Computed values

r2SCAN run on CaLi2GeO4 (I-42m, tetragonal), (001) slab finished: ionization energy = 5.33 eV
r2SCAN run on LiYRuH6 (F-43m), (331) surface finished: surface energy γ = 0.97 J m-2